Task: estimate the GGA-PBE result for the (100) surface plane of RhIrO4 (Cmmm) (thickness t = 6.4 Å).
Answer: average nearest-neighbor distance ⟨dNN⟩ 1.962 Å, vertical distance between the film's topmost and bottommost nuclei 5.727 Å and shortest nearest-neighbor distance 1.920 Å

Q: What does GGA-PBE give for a thin film exposing the (001) face of VB (about 9 Å thick, with tungsten in place of the outermost vanadium)?
A: The average nearest-neighbor distance ⟨dNN⟩ is 2.005 Å, the thickness excluding van der Waals radii is 7.448 Å and the nearest-neighbor distance between a substituted site and the rest of the film is 2.217 Å.